Simulation summary

- Si, O<sub>i</sub>-H<sub>i</sub> complex, charge +1, Cs symmetry, local vibrational mode: the highest of 4, an asymmetric Si-H-Si stretch: PBEsol at r2SCAN's lattice (remark: rough, as the stretch pulls hard on its neighbours) ω<sub>harm</sub> (64-site cell, 1 k-point) 1785 cm-1
- Q³ α-cristobalite SiO<sub>2</sub>(101) surface (4.9 SiOH nm⁻²), band of the O-H stretch of weakly hydrogen-bonded OH bonded to Si (the higher in wavenumber of 2 such; one mode per cell) at the reacting site after the step Hf-O-H* + HfCl4 → Hf-O-HfCl3* + HCl (earlier: HfCl4 binds at O-H and loses Cl as HCl, then H2O replaces the grafted group's Cl with OH, releasing HCl (three times)), cell area 1.6 nm²: rev-vdW-DF2 (remark: such values missed their lab check in r2SCAN+rVV10; the product may have lower forms) harmonic vibrational wavenumber ν̃ 3555 cm-1
- hydroxylated monoclinic HfO<sub>2</sub>(001) slab carrying 7.6 bridging OH groups per square nanometer, gain peak (mostly the O-H stretch of weakly hydrogen-bonded OH bonded to two Hf) in the infrared difference spectrum (after less before, reacting groups only, field normal to the surface, 20 cm-1 line width) of the step O-H* + HfCl4 → O-HfCl3* + HCl, cell area 1.1 nm²: r2SCAN+rVV10 (remark: such values missed their lab check in r2SCAN+rVV10; the product may have lower forms) harmonic vibrational wavenumber ν̃ 3746 cm-1
- β-Si<sub>3</sub>N<sub>4</sub>, P<sub>Si</sub>-P<sub>Si</sub> complex, charge -2, C1 symmetry, local vibrational mode: the 3rd highest of 4 found about its light atoms, in a phonon gap: r2SCAN meta-GGA (remark: its lab check passed, but had no case like this; further local modes may be missing) ω<sub>harm</sub> 800 cm-1
- 4H-SiC (P63mc), Ga on Si's site next to interstitial C, 4H polytype, charge +1, Cs symmetry, local vibrational mode: the only one, mainly a stretch of C-C: PBEsol at r2SCAN's lattice ω<sub>harm</sub> 1802 cm-1